Computed values

1. Cd₂MnUO₆ [C2/c]: PBE+U E_form -2.32 eV/atom
2. YMo(BO₃)₂ [R3̄]: r²SCAN+U E_form -2.91 eV/atom